DFT results

C_Si at the Al(001)/Si(001) interface, 1.69·10¹⁴ at./cm²
functional: HSE06
remark: the contact is strongly strained; an idealized interface; the same calculation in r2SCAN failed its lab check
segregation energy from bulk Si: -1.19 eV

Ni_Pt at the PtSi(110)/Si(111) interface, 1.3·10¹⁴ at./cm²
functional: r2SCAN
remark: an idealized interface; this method failed its lab check
segregation energy from bulk PtSi: 0.15 eV
electron Schottky barrier height shift, doped minus undoped: 0.01 eV

interfacial Mn occupying Al or Ga lattice sites in the Al0.25Ga0.75As/GaAs(001) heterostructure, 1.56·10¹⁴ at./cm²
functional: r2SCAN
segregation energy from bulk GaAs: 0.02 eV
segregation energy from bulk Al0.25Ga0.75As: -0.02 eV
partition energy E_part (in Al0.25Ga0.75As − in GaAs): 0.03 eV

interfacial Ga occupying an Ge-or-Si site in the C49-TiSi2(010)/Si0.5Ge0.5(001) contact, 1.62·10¹⁴ at./cm²
functional: HSE06
remark: a nearly equal site gives another shift; an idealized interface; the same calculation in r2SCAN failed its lab check
segregation energy from bulk Si0.5Ge0.5: -0.93 eV
impurity segregation energy at the interface with respect to the C49-TiSi2 bulk: -0.39 eV
difference in impurity formation energy, bulk C49-TiSi2 minus bulk Si0.5Ge0.5: -0.55 eV
electron Schottky barrier height shift, doped minus undoped: 0.27 eV

Si in place of Ge at the interface of GaAs on Ge(001), 1.55×10¹⁴ per cm²
functional: HSE06
segregation energy from bulk Ge: -0.07 eV
change in the band offsets of GaAs relative to Ge: -0.03 eV

interstitial K at the SiO2/Si(001) interface, rough model, 0.42·10¹⁴ at./cm²
functional: r2SCAN
remark: a nearly equal site gives another shift; an idealized interface; this method failed its lab check
segregation energy from bulk Si: -5.44 eV

Pt_Mo at the MoSi2(110)/Si(111) interface, 1.95·10¹⁴ at./cm²
functional: r2SCAN
remark: another sort of site lies lower; a nearly equal site gives another shift; the contact is strongly strained; a lone dopant may differ; an idealized interface; this method failed its lab check
segregation energy from bulk MoSi2: -1.72 eV

H in an interfacial interstitial site of the GaAs/Ge(001) heterostructure, 1.55·10¹⁴ at./cm²
functional: r2SCAN
remark: another sort of site lies lower
segregation energy from bulk Ge: -0.12 eV
segregation energy from bulk GaAs: -0.42 eV
partitioning energy (bulk GaAs minus bulk Ge): 0.30 eV

Pd in place of W at the interface of WSi2(110) on Si(111), 1.95×10¹⁴ per cm²
functional: r2SCAN
remark: another sort of site lies lower; the contact is strongly strained; an idealized interface; this method failed its lab check
segregation energy from bulk WSi2: -1.30 eV

copper interstitial at the interface between In0.25Ga0.75As and the GaAs(001) substrate, 1.56·10¹⁴ at./cm²
functional: HSE06
segregation energy from bulk GaAs: -0.13 eV
segregation energy from bulk In0.25Ga0.75As: 0.11 eV
partition energy E_part (in In0.25Ga0.75As − in GaAs): -0.24 eV

Sn in place of Ge or Si at the interface of Ge on Si(110), 0.8×10¹⁴ per cm²
functional: r2SCAN
segregation energy from bulk Si: 0.00 eV
segregation energy from bulk Ge: -0.02 eV
band offset shift (Ge − Si): 0.00 eV

Se_Si substitutional impurity at the MoSi2(001)∥Si(110) interface, 1.59·10¹⁴ at./cm²
functional: HSE06
remark: the contact is strongly strained; the reference site may not be converged; an idealized interface; the same calculation in r2SCAN failed its lab check
segregation energy from bulk Si: -1.68 eV
segregation energy from bulk MoSi2: -1.61 eV
partitioning energy (bulk MoSi2 minus bulk Si): -0.08 eV

interstitial F at the type-B NiSi2(111)/Si(111) interface, 1.95·10¹⁴ at./cm²
functional: r2SCAN
remark: another sort of site lies lower; an idealized interface; this method failed its lab check
segregation energy from bulk Si: -0.76 eV
segregation energy from bulk NiSi2: -2.14 eV
partitioning energy (bulk NiSi2 minus bulk Si): 1.38 eV
electron Schottky barrier height shift, doped minus undoped: -0.53 eV

Al_Si substitutional impurity at the MoSi2(110)∥Si(001) interface, 1.12·10¹⁴ at./cm²
functional: HSE06
remark: an idealized interface; the same calculation in r2SCAN failed its lab check
segregation energy from bulk Si: -1.69 eV
segregation energy from bulk MoSi2: -0.47 eV
partitioning energy (bulk MoSi2 minus bulk Si): -1.22 eV
electron Schottky barrier height shift, doped minus undoped: -0.03 eV

Pt_Ti at the TiSi(111)/Si(001) interface, 1.12·10¹⁴ at./cm²
functional: r2SCAN
remark: another sort of site lies lower; a nearly equal site gives another shift; an idealized interface; this method failed its lab check
segregation energy from bulk TiSi: -1.11 eV
electron Schottky barrier height shift, doped minus undoped: -0.05 eV

As replacing Si at the interface between Si(001) and SiO2, abrupt interface structure, 1.69·10¹⁴ at./cm²
functional: r2SCAN
remark: an idealized interface; this method failed its lab check
segregation energy from bulk Si: -0.04 eV